DFT results

AlF3 (P4/mbm), (110) surface, ending in 2 F (out of 3 F) over F (out of 3 F) and Al2F2
functional: r2SCAN meta-GGA
surface energy: 1.10 J/m²

(101)-oriented Co$_{2}$FeMn surface (P4/mmm), terminated by a half-occupied layer of Fe, with Co beneath
functional: r2SCAN meta-GGA
surface energy: 2.61 J/m²

(11$\bar{2}$0)-oriented Cu$_{6}$Ge surface (R$\bar{3}$m), Cu$_{6}$Ge-terminated, with Cu$_{6}$Ge beneath
functional: r2SCAN meta-GGA
surface energy: 1.32 J/m²

(111)-oriented Co$_{7}$Nb$_{2}$ surface (Fmmm), terminated by a half-occupied layer of Co, with Nb beneath
functional: r2SCAN meta-GGA
surface energy: 2.62 J/m²

AgCuCrF6 (C2/c), (110) surface, ending in Cu (out of CuCrF) over 2 F (out of 3 F), F (out of 3 F), CrF (out of CuCrF) and F
functional: r2SCAN+U
surface energy: 0.49 J/m²

(10$\bar{1}$1)-oriented CoBr$_{2}$ surface (P$\bar{3}$m1), terminated by a half-occupied layer of Co, with Br beneath
functional: r2SCAN+U+rVV10
surface energy: 0.56 J/m²

(111)-oriented CuCa$_{5}$O$_{6}$ surface (C2/m), Ca$_{2}$O$_{2}$-terminated, with CaCuO$_{2}$ beneath
functional: r2SCAN meta-GGA
surface energy: 0.88 J/m²

(101)-oriented SnK$_{4}$O$_{4}$ surface (P$\bar{1}$), K-terminated, with K and O beneath
functional: r2SCAN meta-GGA
surface energy: 0.36 J/m²